Computed values

AM05 gives selenium substituting for phosphorus (Se_{P}) in potassium gold phosphide K₂AuP in Cmcm, No. 63 (1 of 8 replaced) (remark: doubtful) a net spin moment of the cell of 0.212 μB and a largest spin moment on one atom of 0.027 μB.

r²SCAN gives iodine substituting for selenium (I_{Se}) (site 3 of 4) in Mo3 Re1 S4 Se4 in P3m1, No. 156 (1 of 12 replaced) (remark: doubtful: it includes the strain energy of another functional's geometry) a substitution energy of 1.86 eV.

SG4 predicts that the (110) surface plane of Pt-Ni-Cu-Al compound PtNi₂CuAl₄ in P4mm, No. 99 (slab thickness = 4.1 Å) has a density of states within about 0.2 eV of the Fermi level of 0.384 states/eV per atom.

r²SCAN gives the (101) surface plane of Ti-Fe-Ga compound Ti₄Fe₅Ga in P4/mmm, No. 123 (slab thickness = 8.6 Å) (remark: doubtful) a work function of 3.82 eV.

HSE06 predicts that hydrogen substituting for oxygen (H_{O}) (site 2 of 3) in Ag6 Cl1 F3 Mo2 O7 in P3m1, No. 156 (1 of 14 replaced) has a calculated gap between filled and empty levels of 2.166 eV, a net spin moment of the cell of 1 μB and a largest spin moment on one atom of 0.482 μB.

LDA gives WTe3O12 in R-3 (remark: doubtful: it includes the strain energy of another functional's geometry) a formation energy of -1.57 eV/atom.

PBEsol gives Ge2 Pd3 Pt1 Si2 in P4mm, No. 99 a density of states within about 0.4 eV of the Fermi level of 0.275 states/eV per atom.

N12 predicts that a neutral cerium vacancy defect (Vac_{Ce}) in cerium cobalt boride CeCo₃B₂ in P6/mmm, No. 191 (36-atom host supercell) has a density of states within about 0.4 eV of the Fermi level of 1.000 states/eV per atom.

HSE06+D3(BJ) gives arsenic substituting for tellurium (As_{Te}) (site 1 of 2) in S4 Te2 W3 in Cm, No. 8 (1 of 6 replaced) (remark: doubtful: it includes the strain energy of another functional's geometry) a substitution energy of 0.69 eV.

r²SCAN gives the (101) surface plane of Fe-Pt-Zn compound FePt₅Zn₄ in P4/mmm, No. 123 (slab thickness = 11.1 Å) a mean distance to the nearest neighbour of 2.591 Å, a distance between the film's outermost nuclei of 10.52 Å and a shortest distance between two atoms of 2.539 Å.

PBEsol predicts that the Ta-Cr-Fe-Ru compound Ta₂CrFeRu₂ in C2/m, No. 12 has a net magnetic moment of 0.18 μB/atom.

r²SCAN predicts that the (0001) surface of Nb5Mo4 in P-3m1 (8.3 Å film) has a mean distance to the nearest neighbour of 2.645 Å, a distance between the film's outermost nuclei of 6.922 Å and a shortest distance between two atoms of 2.536 Å.

LDA predicts that a neutral nitrogen vacancy defect (Vac_{N}) in C1 N1 Ta1 W1 in P6̄m2, No. 187 (32-atom host supercell) has a density of states within about 0.4 eV of the Fermi level of 0.344 states/eV per atom.

r2SCAN+D3(BJ) gives a neutral Sn vacancy (site 4 of 4) in Sn4S7Te in Pm (24-atom cell, from the pure elements) a formation energy of 3.62 eV.

r²SCAN gives a neutral Lu vacancy in LuVNO in P4/mmm (32-atom cell, from the pure elements) (remark: doubtful: two programs disagree under PBEsol) a formation energy of 6.84 eV.

MACE-MPA-0 (machine-learned potential) predicts that the hafnium zirconium nitride HfZrN₂ in Pmmn, No. 59 has a lowest optical phonon at the zone centre (negative if imaginary) of 130.4 cm⁻¹.

r²SCAN gives the silver tin selenide Ag₂Sn₃Se₈ in C2/m, No. 12 a lattice constant a of 13.03 Å, a lattice constant b of 7.619 Å, a lattice constant c of 6.943 Å, a density of 5.871 g/cm³, a mean distance to the nearest neighbour of 2.655 Å and a β of the conventional cell of 98.90 °.

PBEsol predicts that the Rh-Cu compound Rh₃Cu in P6̄m2, No. 187 has an elastic Debye temperature of 421.5 K.

r²SCAN predicts that the (10-10) surface of CoSn in P63/mmc (13.3 Å film) has a density of states within about 0.2 eV of the Fermi level of 0.911 states/eV per atom.

r²SCAN predicts that the (001) surface plane of scandium tantalum carbide Sc₂Ta₃C₄ in C2/m, No. 12 (slab thickness = 6.9 Å) has a mean distance to the nearest neighbour of 2.168 Å, a distance between the film's outermost nuclei of 5.289 Å and a shortest distance between two atoms of 2.121 Å.

LDA gives a neutral tellurium vacancy defect (Vac_{Te}) (site 4 of 9) in Bi2 In1 Sb3 Te9 in P3m1, No. 156 (pure-element reservoirs, 45-atom supercell) (remark: doubtful: it includes the strain energy of another functional's geometry) a formation energy of 2.13 eV.

HISS gives the (10-10) surface of LaPdSn in P-62m (19.7 Å film) a calculated band gap of 0.00 eV.

r²SCAN gives the (001) surface of CrCo2 in Cmcm (9.8 Å film) (remark: doubtful) a net magnetic moment of 0.27 μB/atom.

optB88-vdW predicts that the (100) surface plane of lanthanum zinc rhodium germanide LaZnRhGe₂ in I4̄m2, No. 119 (slab thickness = 4.2 Å) (remark: doubtful: it includes the strain energy of another functional's geometry) has a surface energy of 1.20 J/m2.

SOGGA11 gives Ba6SeS4 in C2/m a calculated band gap of 0.00 eV.

rVV10 gives a neutral sulfur vacancy defect (Vac_{S}) (next to 1 Ta and 2 Zr) in zirconium tantalum sulfide Zr₃TaS₈ in R3̄m, No. 166 (pure-element reservoirs, 24-atom supercell) a formation energy of 3.81 eV.

rVV10 gives the (110) surface plane of ruthenium aluminum silicide Ru₂AlSi in P4/mmm, No. 123 (slab thickness = 8.3 Å) (remark: doubtful: it includes the strain energy of another functional's geometry) a surface energy of 2.17 J/m2.

HSE06 gives aluminum substituting for tin (Al_{Sn}) (site 1 of 3) in Pt1 S4 Se4 Sn3 in P3m1, No. 156 (1 of 9 replaced) (remark: doubtful: it includes the strain energy of another functional's geometry) a substitution energy of -0.47 eV.

HSE06 predicts that CoB (cobalt monoboride) in I4₁/amd, No. 141 has a density of states within about 0.4 eV of the Fermi level of 0.285 states/eV per atom.

PET-OMat-S (machine-learned potential) predicts that the (010) surface plane of Ge1 Ni3 Pd2 Si3 in Amm2, No. 38 (slab thickness = 16.1 Å) has a surface energy of 1.41 J/m2.

HSE06 gives the (100) surface plane of gold germanide Au₃Ge₂ in P1̄, No. 2 (slab thickness = 19.5 Å) a calculated band gap of 0.00 eV.

PBEsol predicts that YGaSe2 in R3m has a bulk modulus of 40 GPa.